Calculated properties

Q: What does r2SCAN give for PtHfIrO6 [P21/c]?
A: The density is 11.12 g/cm³, the cohesive energy is 5.77 eV/atom and the states at Fermi level is 0.216 per eV per atom.

Task: estimate the r2SCAN result for In$_2$O$_6$Ru [P2$_1$2$_1$2$_1$].
Answer: density 6.47 g/cm³, energy above competing phases 60 meV/atom, cohesive energy 4.50 eV/atom and states at Fermi level 0.19 per eV per atom

Q: What does r²SCAN+rVV10 give for CuLaSiTe$_4$ [P4/nbm]?
A: The density is 6.10 g/cm³, the energy above competing phases is 79 meV/atom, the cohesive energy is 4.00 eV/atom and the states at Fermi level is 0.09 per eV per atom.

Q: What does r²SCAN+rVV10 give for InN$_3$SiSn [Pmn2$_1$]?
A: The density is 5.89 g/cm³, the energy above competing phases is 146 meV/atom and the cohesive energy is 4.65 eV/atom.